Computed values

Q: What does r²SCAN give for tetragonal Tl8RhLa2 in P4/mmm?
A: The bulk modulus is 57 GPa.

Q: What does r²SCAN give for rhombohedral SnAu2La in R-3m (without spin polarization)?
A: The bulk modulus is 81 GPa.